Simulation summary

r2SCAN predicts that polar Pca2₁ Hf0.5Zr0.5O2 containing Ba on 3.12% of cation sites together with compensating O-site vacancies on 1.56% of O sites ((001) film at -1% biaxial strain, one quasi-random Zr16Hf15BaO63 cell, uniform polarization reversal through the tetragonal structure) (remark: the same calculation in r2SCAN+rVV10 missed its lab check; real films switch at far lower fields) has an intrinsic Ec from the steepest slope of the path (forward) of 12.8 MV/cm and an intrinsic Ec from the steepest slope of the path (backward) of 4.7 MV/cm. LDA gives wurtzite GaN with Mg on 6.25% of the cation sites and Mo on 2.08% of the cation sites (stress-free, one quasi-random Ga44Mg3MoN48 cell, uniform polarization reversal through the layered hexagonal structure) (remark: the same calculation in r2SCAN+rVV10 missed its lab check; real films switch at far lower fields) an intrinsic Ec from the steepest slope of the path (forward) of 35.5 MV/cm and an intrinsic Ec from the steepest slope of the path (backward) of 36.9 MV/cm. r2SCAN predicts that Al,V-codoped polar orthorhombic HfO2 (Pca2₁) with 6.25% Al and 6.25% V on the cation sites (stress-free, one quasi-random Hf28Al2V2O64 cell, uniform polarization reversal with the polar and spacer layers swapping roles) (remark: the same calculation in r2SCAN+rVV10 missed its lab check; real films switch at far lower fields) has an intrinsic Ec from the steepest slope of the path (forward) of 5.5 MV/cm and an intrinsic Ec from the steepest slope of the path (backward) of 8.5 MV/cm. PBEsol gives wurtzite GaN with Mg on 16.7% of the cation sites and Ta on 8.33% of the cation sites (stress-free, one quasi-random Ga36Mg8Ta4N48 cell, uniform polarization reversal through the layered hexagonal structure) (remark: the same calculation in r2SCAN+rVV10 missed its lab check; real films switch at far lower fields) an intrinsic Ec from the steepest slope of the path (forward) of 30.5 MV/cm and an intrinsic Ec from the steepest slope of the path (backward) of 29.1 MV/cm. r2SCAN predicts that wurtzite AlN with Be on 4.17% of the cation sites and Ti on 4.17% of the cation sites (stress-free, one quasi-random Al44Be2Ti2N48 cell, uniform polarization reversal through the layered hexagonal structure) (remark: the same calculation in r2SCAN+rVV10 missed its lab check; real films switch at far lower fields) has an intrinsic Ec from the steepest slope of the path (forward) of 28.2 MV/cm and an intrinsic Ec from the steepest slope of the path (backward) of 28.0 MV/cm. r2SCAN predicts that polar Pca2₁ HfO2 containing Sc on 6.25% of cation sites together with compensating O-site vacancies on 1.56% of O sites ((111) film at +1% biaxial strain, one quasi-random Hf30Sc2O63 cell, uniform polarization reversal with the polar and spacer layers swapping roles) (remark: the same calculation in r2SCAN+rVV10 missed its lab check; another path to the same state is lower; real films switch at far lower fields) has an intrinsic Ec from the steepest slope of the path (forward) of 14.5 MV/cm and an intrinsic Ec from the steepest slope of the path (backward) of 14.1 MV/cm. PBEsol gives Sr,W-codoped polar orthorhombic Hf0.5Zr0.5O2 (Pca2₁) with 6.25% Sr and 6.25% W on the cation sites (stress-free, one quasi-random Hf14Zr14Sr2W2O64 cell, uniform polarization reversal through the tetragonal structure) (remark: the same calculation in r2SCAN+rVV10 missed its lab check; real films switch at far lower fields) an intrinsic Ec from the steepest slope of the path (forward) of 7.2 MV/cm and an intrinsic Ec from the steepest slope of the path (backward) of 8.0 MV/cm. r2SCAN gives Si,Ti-codoped polar orthorhombic ZrO2 (Pca2₁) with 3.12% Si and 3.12% Ti on the cation sites (stress-free, one quasi-random Zr30SiTiO64 cell, uniform polarization reversal through the tetragonal structure) (remark: the same calculation in r2SCAN+rVV10 missed its lab check; the polar phase is strongly distorted; real films switch at far lower fields) an intrinsic Ec from the steepest slope of the path (forward) of 9.2 MV/cm and an intrinsic Ec from the steepest slope of the path (backward) of 4.2 MV/cm. r2SCAN predicts that Hf0.5Zr0.5O2 in space group Pca2₁ (No. 29) ((101) film at +2% biaxial strain, one quasi-random Hf16Zr16O64 cell, uniform polarization reversal through the tetragonal structure) (remark: the same calculation in r2SCAN+rVV10 missed its lab check; the tetragonal structure is distorted; real films switch at far lower fields) has an intrinsic Ec from the steepest slope of the path (forward) of 8.9 MV/cm and an intrinsic Ec from the steepest slope of the path (backward) of 9.3 MV/cm. r2SCAN gives Be-doped wurtzite ZnO with Be on 25% of cation sites ((0001) film at +3% biaxial strain, one quasi-random Zn36Be12O48 cell, uniform polarization reversal through the layered hexagonal structure) (remark: the same calculation in r2SCAN+rVV10 missed its lab check; real films switch at far lower fields) an intrinsic Ec from the steepest slope of the path (forward) of 22.0 MV/cm and an intrinsic Ec from the steepest slope of the path (backward) of 23.6 MV/cm. r2SCAN+rVV10 predicts that Y-doped wurtzite AlN with Y on 8.33% of cation sites ((0001) film at -1% biaxial strain, one quasi-random Al44Y4N48 cell, uniform polarization reversal through the layered hexagonal structure) (remark: this method missed its lab check; real films switch at far lower fields) has an intrinsic Ec from the steepest slope of the path (forward) of 39.6 MV/cm and an intrinsic Ec from the steepest slope of the path (backward) of 39.5 MV/cm. LDA gives Sn-substituted Pca2₁ Hf0.5Zr0.5O2, 6.25% of cation sites ((111) film at +2% biaxial strain, one quasi-random Hf15Zr15Sn2O64 cell, uniform polarization reversal with oxygen crossing the cation planes, through Pbcm) (remark: the same calculation in r2SCAN+rVV10 missed its lab check; real films switch at far lower fields) an intrinsic Ec from the steepest slope of the path (forward) of 16.3 MV/cm and an intrinsic Ec from the steepest slope of the path (backward) of 17.5 MV/cm. LDA gives polar Pca2₁ ZrO2 containing Ga on 6.25% of cation sites together with compensating O-site vacancies on 1.56% of O sites ((111) film at +1% biaxial strain, one quasi-random Zr30Ga2O63 cell, uniform polarization reversal with oxygen crossing the cation planes, through Pbcm) (remark: the same calculation in r2SCAN+rVV10 missed its lab check; real films switch at far lower fields) an intrinsic Ec from the steepest slope of the path (forward) of 15.4 MV/cm and an intrinsic Ec from the steepest slope of the path (backward) of 15.4 MV/cm. PBEsol gives V/N co-substituted polar orthorhombic ZrO2, V at 6.25% of the cation sublattice and N at 3.12% of the anion sublattice (stress-free, one quasi-random Zr30V2O62N2 cell, uniform polarization reversal through the tetragonal structure) (remark: the same calculation in r2SCAN+rVV10 missed its lab check; real films switch at far lower fields) an intrinsic Ec from the steepest slope of the path (forward) of 11.4 MV/cm and an intrinsic Ec from the steepest slope of the path (backward) of 12.6 MV/cm. PBEsol gives Y,Ta-codoped polar orthorhombic Hf0.5Zr0.5O2 (Pca2₁) with 6.25% Y and 6.25% Ta on the cation sites ((001) film at 0% biaxial strain, one quasi-random Hf14Zr14Y2Ta2O64 cell, uniform polarization reversal with oxygen crossing the cation planes, through Pbcm) (remark: the same calculation in r2SCAN+rVV10 missed its lab check; real films switch at far lower fields) an intrinsic Ec from the steepest slope of the path (forward) of 16.6 MV/cm and an intrinsic Ec from the steepest slope of the path (backward) of 16.8 MV/cm. r2SCAN gives Ca-doped wurtzite ZnS with Ca on 25% of cation sites (stress-free, one quasi-random Zn36Ca12S48 cell, uniform polarization reversal through the layered hexagonal structure) (remark: the same calculation in r2SCAN+rVV10 missed its lab check; real films switch at far lower fields) an intrinsic Ec from the steepest slope of the path (forward) of 22.4 MV/cm and an intrinsic Ec from the steepest slope of the path (backward) of 20.4 MV/cm. PBEsol predicts that polar orthorhombic (Pca21) Hf0.5Zr0.5O2 with Sr on 3.12% of the cation sites and compensating vacancies on 1.56% of the O sites ((111) film at 0% biaxial strain, one quasi-random Zr16Hf15SrO63 cell, uniform polarization reversal with oxygen crossing the cation planes, through Pbcm) (remark: the same calculation in r2SCAN+rVV10 missed its lab check; real films switch at far lower fields) has an intrinsic Ec from the steepest slope of the path (forward) of 18.2 MV/cm and an intrinsic Ec from the steepest slope of the path (backward) of 16.9 MV/cm. LDA predicts that wurtzite GaN with Ca on 33.3% of the cation sites and Nb on 16.7% of the cation sites (stress-free, one quasi-random Ga24Ca16Nb8N48 cell, uniform polarization reversal through the layered hexagonal structure) (remark: the same calculation in r2SCAN+rVV10 missed its lab check; real films switch at far lower fields) has an intrinsic Ec from the steepest slope of the path (forward) of 11.4 MV/cm and an intrinsic Ec from the steepest slope of the path (backward) of 13.1 MV/cm. r2SCAN+rVV10 predicts that Mg,Nb-codoped polar orthorhombic HfO2 (Pca2₁) with 3.12% Mg and 6.25% Nb on the cation sites (stress-free, one quasi-random Hf29Nb2MgO64 cell, uniform polarization reversal through the tetragonal structure) (remark: this method missed its lab check; real films switch at far lower fields) has an intrinsic Ec from the steepest slope of the path (forward) of 15.3 MV/cm and an intrinsic Ec from the steepest slope of the path (backward) of 17.1 MV/cm. LDA gives polar orthorhombic (Pca21) ZrO2 with Ca on 6.25% of the cation sites and W on 6.25% of the cation sites (stress-free, one quasi-random Zr28Ca2W2O64 cell, uniform polarization reversal through the tetragonal structure) (remark: the same calculation in r2SCAN+rVV10 missed its lab check; real films switch at far lower fields) an intrinsic Ec from the steepest slope of the path (forward) of 7.8 MV/cm and an intrinsic Ec from the steepest slope of the path (backward) of 8.7 MV/cm. r2SCAN+rVV10 predicts that Y-doped wurtzite AlN with Y on 33.3% of cation sites ((0001) film at -3% biaxial strain, one quasi-random Al32Y16N48 cell, uniform polarization reversal through the layered hexagonal structure) (remark: this method missed its lab check; real films switch at far lower fields) has an intrinsic Ec from the steepest slope of the path (forward) of 46.9 MV/cm and an intrinsic Ec from the steepest slope of the path (backward) of 48.9 MV/cm. r2SCAN predicts that Mg,W-codoped polar orthorhombic HfO2 (Pca2₁) with 6.25% Mg and 6.25% W on the cation sites (stress-free, one quasi-random Hf28Mg2W2O64 cell, uniform polarization reversal with oxygen crossing the cation planes, through Pbcm) (remark: the same calculation in r2SCAN+rVV10 missed its lab check; real films switch at far lower fields) has an intrinsic Ec from the steepest slope of the path (forward) of 18.2 MV/cm and an intrinsic Ec from the steepest slope of the path (backward) of 17.2 MV/cm. LDA predicts that In-Gd co-doped wurtzite AlN with 16.7% In and 16.7% Gd on the cation sites (stress-free, one quasi-random Al32In8Gd8N48 cell, uniform polarization reversal through the layered hexagonal structure) (remark: the same calculation in r2SCAN+rVV10 missed its lab check; real films switch at far lower fields) has an intrinsic Ec from the steepest slope of the path (forward) of 26.8 MV/cm and an intrinsic Ec from the steepest slope of the path (backward) of 27.6 MV/cm. PBEsol predicts that polar Pca2₁ ZrO2 containing Sr on 6.25% of cation sites together with compensating O-site vacancies on 3.12% of O sites ((111) film at -2% biaxial strain, one quasi-random Zr30Sr2O62 cell, uniform polarization reversal with oxygen crossing the cation planes, through Pbcm) (remark: the same calculation in r2SCAN+rVV10 missed its lab check; real films switch at far lower fields) has an intrinsic Ec from the steepest slope of the path (forward) of 13.5 MV/cm and an intrinsic Ec from the steepest slope of the path (backward) of 16.0 MV/cm.